Simulation summary

YF3 (R-3c) was studied in GGA-PBEsol (remark: doubtful), where its frequency of the lowest Γ-point optical mode (negative values denote imaginary frequencies) equals 18.32 cm⁻¹. Within GGA-PBEsol, Ca2Ti2MnO8 (C2/m) is found to have a frequency of the lowest Γ-point optical mode (negative values denote imaginary frequencies) of 100.1 cm⁻¹. Ag3HBr2 (P-3m1) was studied in RPBE, where its frequency of the lowest Γ-point optical mode (negative values denote imaginary frequencies) equals -624.2 cm⁻¹. Within PBE+D3, cubic CsPbBr3 (Pm-3m) is found to have a frequency of the lowest Γ-point optical mode (negative values denote imaginary frequencies) of 33.06 cm⁻¹. MnFe (P-6m2) was studied in LDA, where its frequency of the lowest Γ-point optical mode (negative values denote imaginary frequencies) equals 220.3 cm⁻¹. Bi-I (under biaxial strain of -1.5% in the (0001) plane, other dimensions fixed) was studied in PET-OMat-S (machine-learned potential), where its frequency of the lowest Γ-point optical mode (negative values denote imaginary frequencies) equals 79.41 cm⁻¹. NbSe2 (P-3m1) (constrained to the NbS2 lattice) was studied in PBE+D3(BJ), where its frequency of the lowest Γ-point optical mode (negative values denote imaginary frequencies) equals 165.8 cm⁻¹. A freestanding sheet of WSeTe (isotropic in-plane strain of +1%) was studied in Stillinger-Weber (force field), where its frequency of the lowest Γ-point optical mode (negative values denote imaginary frequencies) equals 130.5 cm⁻¹. rutile MgF2 (P42/mnm) was studied in GGA-PBE, where its frequency of the lowest Γ-point optical mode (negative values denote imaginary frequencies) equals 90.76 cm⁻¹, its average ε∞ equals 1.971, its orientationally averaged refractive index in the long-wavelength limit equals 1.404 and its double refraction (ne − no) equals 0.012. When it is measured, the electronic permittivity is 1.91 (rutile), the refractive index is 1.389 (polycrystal, at 587.6 nm, hot-pressed, Irtran 1) and the size of the birefringence is 0.012 (single crystal, green light, optically positive). Within EAM (force field), Fe2PtNi9 (P4/mmm) is found to have a frequency of the lowest Γ-point optical mode (negative values denote imaginary frequencies) of 91.68 cm⁻¹. YScInN3 (P3m1) was studied in r²SCAN, where its frequency of the lowest Γ-point optical mode (negative values denote imaginary frequencies) equals 106.2 cm⁻¹. Within Tersoff (force field), Ge5Si7 (Cm) is found to have a frequency of the lowest Γ-point optical mode (negative values denote imaginary frequencies) of 109.0 cm⁻¹. Within MACE-MPA-0 (machine-learned potential), Ba2ZrTiO6 (Fm-3m) is found to have a frequency of the lowest Γ-point optical mode (negative values denote imaginary frequencies) of 59.31 cm⁻¹. Within GGA-PBE, rutile TiO2 (under biaxial strain of +1.5% in the (001) plane, other dimensions fixed) is found to have a frequency of the lowest Γ-point optical mode (negative values denote imaginary frequencies) of -148.8 cm⁻¹, an average ε∞ of 7.889 and an orientationally averaged refractive index in the long-wavelength limit of 2.809. As measured, unstrained TiO2 (rutile, P42/mnm) has an electronic permittivity of 7.37 (weighted mean over directions) and a refractive index of 2.71 (average). KInS2 (R-3m) was studied in GGA-PBEsol, where its frequency of the lowest Γ-point optical mode (negative values denote imaginary frequencies) equals 96.88 cm⁻¹, its average ε∞ equals 5.618, its orientationally averaged refractive index in the long-wavelength limit equals 2.370 and its double refraction (ne − no) equals -0.355. YRh2Si2 (I4/mmm) (under 2 GPa pressure) was studied in MACE-MPA-0 (machine-learned potential), where its frequency of the lowest Γ-point optical mode (negative values denote imaginary frequencies) equals 130.1 cm⁻¹. zinc-blende CdTe (biaxial ε∥ = +2.4%, (001) plane) was studied in PBE+D3(BJ), where its frequency of the lowest Γ-point optical mode (negative values denote imaginary frequencies) equals 140.0 cm⁻¹. Li2SnMoO6 (R-3) (under biaxial strain of -4.5% in the (0001) plane, other dimensions fixed) was studied in PET-OMAD-S (machine-learned potential), where its frequency of the lowest Γ-point optical mode (negative values denote imaginary frequencies) equals 169.2 cm⁻¹. Within GGA-PBE, 2H-SiC (biaxial ε∥ = -1.5%, (0001) plane) is found to have a frequency of the lowest Γ-point optical mode (negative values denote imaginary frequencies) of 256.4 cm⁻¹. TiMoGe (R3m) was studied in SevenNet-0 (machine-learned potential), where its frequency of the lowest Γ-point optical mode (negative values denote imaginary frequencies) equals 139.3 cm⁻¹. A freestanding sheet of GaSe (uniaxial strain of +1% parallel to the shortest primitive vector, no Poisson relaxation) was studied in GGA-PBE, where its frequency of the lowest Γ-point optical mode (negative values denote imaginary frequencies) equals 55.85 cm⁻¹. InAg3O2 (R-3m) was studied in r²SCAN+D3(BJ)-ATM, where its frequency of the lowest Γ-point optical mode (negative values denote imaginary frequencies) equals 39.56 cm⁻¹. Within GGA-PBEsol, Na2LiSbO4 (P-6m2) (biaxial ε∥ = -0.5%, (0001) plane) is found to have a frequency of the lowest Γ-point optical mode (negative values denote imaginary frequencies) of 104.4 cm⁻¹. Within MACE-MPA-0 (machine-learned potential), Hf3TiSi4 (Cmmm) is found to have a frequency of the lowest Γ-point optical mode (negative values denote imaginary frequencies) of 75.88 cm⁻¹. Within GGA-PBEsol, NiAs-type PtSn (P63/mmc) (-3% uniaxial strain along [11-20], other dimensions held) is found to have a frequency of the lowest Γ-point optical mode (negative values denote imaginary frequencies) of 84.78 cm⁻¹. Within GGA-PBEsol, Be (P63/mmc) (under biaxial strain of +1.6% in the (0001) plane, other dimensions fixed) is found to have a frequency of the lowest Γ-point optical mode (negative values denote imaginary frequencies) of 466.9 cm⁻¹. Ba2ZrSnO6 (Fm-3m) was studied in GGA-PBEsol (remark: doubtful), where its frequency of the lowest Γ-point optical mode (negative values denote imaginary frequencies) equals 58.26 cm⁻¹. Sr2MgB2S6 (C2/m) was studied in GGA-PBEsol, where its frequency of the lowest Γ-point optical mode (negative values denote imaginary frequencies) equals -61.75 cm⁻¹. TiTaO4 (P-4m2) was studied in PET-OMat-S (machine-learned potential), where its frequency of the lowest Γ-point optical mode (negative values denote imaginary frequencies) equals -63.17 cm⁻¹. A freestanding sheet of SnZnSSe was studied in GGA-PBEsol, where its frequency of the lowest Γ-point optical mode (negative values denote imaginary frequencies) equals 71.67 cm⁻¹. In3GaPSb3 (Pmm2) (+1.5% biaxial strain in the (001) plane) was studied in MACE-MPA-0 (machine-learned potential), where its frequency of the lowest Γ-point optical mode (negative values denote imaginary frequencies) equals 43.41 cm⁻¹. Within GGA-PBEsol, Mg2CdZnSe4 (P4/mmm) is found to have a frequency of the lowest Γ-point optical mode (negative values denote imaginary frequencies) of -34.82 cm⁻¹.